Simulation summary

Crystal & Symmetry & System & Method & Remark & Result \\
\hline
NiW & R-3m & on the lattice of NiFe & PBE & - & calculated VBM–CBM gap 0.00 eV \\
Co$_{2}$Ni$_{2}$SiGe$_{3}$ & Pm, no. 6 & - & r2SCAN & doubtful: it includes the strain energy of another functional's geometry & formation energy per atom -0.25 eV atom⁻¹ \\
ScTaO$_{4}$ & P$\bar{4}$m2, no. 115 & - & HSEsol & - & calculated lowest direct bandgap 4.329 eV \\
wurtzite MgTe & P6$_{3}$mc, no. 186 & - & r2SCAN & - & m$_{e}$* 0.20 m_e \\
KInTi$_{2}$O$_{6}$ & P4/mmm, no. 123 & 5 GPa & r2SCAN & - & a 3.865 angstrom; lattice constant c 7.537 angstrom; D$_{calc}$ 5.099 g cm⁻³; mean nearest-neighbour distance 2.054 angstrom; average distance from the Ti site to its 6 nearest neighbors 1.926 angstrom \\
Cu$_{4}$Co$_{3}$Ni & P4/mmm, no. 123 & - & PBEsol & - & DOS within ~0.2 eV of E$_{F}$ 1.117 states/eV per atom; spin polarization near the Fermi level -64.89 %; highest spin magnetic moment among all atomic sites 1.725 Bohr magnetons \\
ordered Si$_{0.125}$Ge$_{0.875}$ & Pmm2, no. 25 & +2% biaxial strain parallel to (100), zero out-of-plane strain & CHGNet 0.3.0 (machine-learned potential) & - & strain energy 6.307 meV/atom; mean in-plane normal stress in the tension-positive convention 2.023 GPa \\
Pt$_{2}$GeSi$_{2}$ & I4/mmm, no. 139 & - & r2SCAN & doubtful: it includes the strain energy of another functional's geometry & formation energy per atom -0.23 eV atom⁻¹ \\